Computed values

When sillimanite (Al2SiO5) (Pnma) (-0.8% biaxial strain in the (100) plane) is calculated with MACE-MPA-0 (machine-learned potential), the E(ε) − E(0) is 1.303 meV per atom and the average in-plane stress (tensile positive) is -2.456 GPa.
We ran PET-MAD-S 1.6+D3(BJ) (machine-learned potential) on WMoS<sub>2</sub>Se<sub>2</sub> (P-3m1) (uniaxial strain ∥ [1-100]: -1%) and found that its E(ε) − E(0) is 1.109 meV per atom and its uniaxial stress (+ tensile, − compressive) is -1.920 GPa.
When Ge<sub>3</sub>Si<sub>2</sub> (R-3m) ((0001) plane strained biaxially by +2.4%) is calculated with Tersoff (force field), the E(ε) − E(0) is 14.60 meV per atom and the average in-plane stress (tensile positive) is 4.365 GPa.
When cubic spinel germanium nitride (uniaxial strain ∥ [110]: -1%) is calculated with DFT (PBE), the E(ε) − E(0) is 1.489 meV per atom and the uniaxial stress (+ tensile, − compressive) is -4.177 GPa.
When CaGaN (P4/nmm) ((001) plane strained biaxially by +1.6%) is calculated with PET-OMAD-S (machine-learned potential), the E(ε) − E(0) is 3.991 meV per atom and the average in-plane stress (tensile positive) is 2.498 GPa.
When YAlSe<sub>3</sub> (R32) (-3% biaxial strain parallel to (0001), zero out-of-plane strain) is calculated with DFT (PBEsol), the E(ε) − E(0) is 23.20 meV per atom and the average in-plane stress (tensile positive) is -5.374 GPa.
When Ga<sub>5</sub>P<sub>4</sub>As (R3m) (uniaxial strain ∥ [1-100]: -0.8%) is calculated with SevenNet-l3i5 (machine-learned potential), the E(ε) − E(0) is 0.422 meV per atom and the uniaxial stress (+ tensile, − compressive) is -0.790 GPa.
We ran LAK on a two-dimensional (2D) nanosheet of lead(II) oxide (+2% uniaxial strain along the shortest lattice vector) (remark: doubtful: the cell isn't fully relaxed) and found that its E(ε) − E(0) is 0.205 meV per atom and its uniaxial stress (tension positive) is 0.030 N/m.
When Si<sub>2</sub>GeO<sub>6</sub> (C2) (+2.4% biaxial strain parallel to (001), zero out-of-plane strain) is calculated with DFT (PBEsol), the E(ε) − E(0) is 3.149 meV per atom and the average in-plane stress (tensile positive) is 1.821 GPa.
When 2H-aluminum nitride (uniaxial [1-100] strain of +1%, laterally clamped) is calculated with MEAM (force field), the E(ε) − E(0) is 1.057 meV per atom and the uniaxial stress (+ tensile, − compressive) is 3.210 GPa.
We ran PET-MAD-S 1.6 (machine-learned potential) on scotlandite (lead sulfite) ((010) plane strained biaxially by +0.75%) and found that its E(ε) − E(0) is 0.562 meV per atom and its average in-plane stress (tensile positive) is 0.773 GPa.
We ran DFT (PBEsol) on Pb<sub>3</sub>CdSn<sub>2</sub>S<sub>6</sub> (Cmmm) ((100) plane strained biaxially by -0.75%) and found that its E(ε) − E(0) is 1.491 meV per atom and its average in-plane stress (tensile positive) is -1.247 GPa.
When NdPt5 (P6/mmm) (+2% uniaxial strain along [0001]) is calculated with SevenNet-l3i5 (machine-learned potential), the E(ε) − E(0) is 5.513 meV per atom and the uniaxial stress (+ tensile, − compressive) is 4.666 GPa.
When In<sub>3</sub>PAsSb (Imm2) (+1.5% biaxial strain parallel to (001), zero out-of-plane strain) is calculated with TPSS, the E(ε) − E(0) is 3.685 meV per atom and the average in-plane stress (tensile positive) is 1.525 GPa.
When Mn2ZnS3 (Immm) (+4.5% uniaxial strain along [001], other dimensions held) is calculated with MACE-MPA-0 (machine-learned potential) (remark: not the ground state), the E(ε) − E(0) is 11.05 meV per atom and the uniaxial stress (+ tensile, − compressive) is 4.447 GPa.
We ran DFT (PBEsol) on trigonal magnesium antimonide (+1% biaxial strain parallel to (11-20), zero out-of-plane strain) and found that its E(ε) − E(0) is 1.626 meV per atom and its average in-plane stress (tensile positive) is 0.994 GPa.
We ran PET-OMat-S (machine-learned potential) on WMoC<sub>2</sub> (P6<sub>3</sub>/mmc) ((0001) plane strained biaxially by +1.5%) and found that its E(ε) − E(0) is 10.11 meV per atom and its average in-plane stress (tensile positive) is 9.936 GPa.
We ran SevenNet-l3i5 (machine-learned potential) on delta2-molybdenum mononitride ((10-10) plane strained biaxially by +0.75%) and found that its E(ε) − E(0) is 2.104 meV per atom and its average in-plane stress (tensile positive) is 4.411 GPa.
When hafnium oxide (P4<sub>2</sub>/nmc) (uniaxial strain ∥ [100]: +1.5%) is calculated with PET-OMAD-S (machine-learned potential), the E(ε) − E(0) is 1.792 meV per atom and the uniaxial stress (+ tensile, − compressive) is 3.566 GPa.
We ran MACE-MPA-0 (machine-learned potential) on SiGe (Ama2) (uniaxial strain ∥ [010]: +2%) and found that its E(ε) − E(0) is 2.283 meV per atom and its uniaxial stress (+ tensile, − compressive) is 1.712 GPa.
When CdZn2O3 (Cm) (+3% uniaxial strain along [100]) is calculated with PBE+D3, the E(ε) − E(0) is 3.305 meV per atom and the uniaxial stress (+ tensile, − compressive) is 2.581 GPa.
We ran Tersoff (force field) on Si7C (P-43m) (+1.6% biaxial strain in the (111) plane) and found that its E(ε) − E(0) is 6.647 meV per atom and its average in-plane stress (tensile positive) is 3.838 GPa.
We ran PET-MAD-S 1.6 (machine-learned potential) on Pb2SbVO6 (Amm2) (+2.25% biaxial strain in the (100) plane, other dimensions held) and found that its E(ε) − E(0) is 3.962 meV per atom and its average in-plane stress (tensile positive) is 1.558 GPa.
We ran CHGNet 0.3.0 (machine-learned potential) on HfWTi2O8 (P-4m2) (+3% biaxial strain in the (110) plane) and found that its E(ε) − E(0) is 8.004 meV per atom and its average in-plane stress (tensile positive) is 3.459 GPa.
When FePt<sub>2</sub>Ni<sub>9</sub> (P4/mmm) ((110) plane strained biaxially by +2%) is calculated with EAM (force field), the E(ε) − E(0) is 8.749 meV per atom and the average in-plane stress (tensile positive) is 6.049 GPa.
When tetragonal calcium titanate (I4/mcm) (uniaxial [110] strain of -3%, laterally clamped) is calculated with rigid-ion Morse (force field), the E(ε) − E(0) is 9.862 meV per atom and the uniaxial stress (+ tensile, − compressive) is -9.785 GPa.
We ran PET-OMat-S (machine-learned potential) on MoCoSi (F-43m) ((001) plane strained biaxially by -3%) and found that its E(ε) − E(0) is 22.94 meV per atom and its average in-plane stress (tensile positive) is -8.759 GPa.
When BiSbTe<sub>3</sub> (R3m) (+4.5% shear deformation between [11-20] and [1-100]) is calculated with HSE03 (remark: doubtful: it includes the strain energy of another functional's geometry), the E(ε) − E(0) is 6.777 meV per atom.
We ran PET-MAD-S 1.6 (machine-learned potential) on Cs<sub>2</sub>PNO<sub>6</sub> (Pm) ((100) plane strained biaxially by -1%) (remark: doubtful: it relaxed to a cell whose proportions differ from the given one's by over 8%) and found that its E(ε) − E(0) is 0.127 meV per atom and its average in-plane stress (tensile positive) is -0.102 GPa.
We ran SevenNet-l3i5+D3(BJ) (machine-learned potential) on Hf<sub>2</sub>SnGeO<sub>8</sub> (Immm) (uniaxial strain ∥ [100]: -1.2%) and found that its E(ε) − E(0) is 1.765 meV per atom and its uniaxial stress (+ tensile, − compressive) is -4.015 GPa.
We ran rigid-ion Morse (force field) on zinc metasilicate (R32) (uniaxial strain ∥ [11-20]: +4.5%) and found that its E(ε) − E(0) is 8.945 meV per atom and its uniaxial stress (+ tensile, − compressive) is 5.414 GPa.
When Pb<sub>3</sub>CdSe<sub>2</sub>Te<sub>2</sub> (R3m) (+1.5% shear deformation between [11-20] and [1-100]) is calculated with MACE-MPA-0 (machine-learned potential), the E(ε) − E(0) is 0.266 meV per atom and the tangential stress is 0.180 GPa.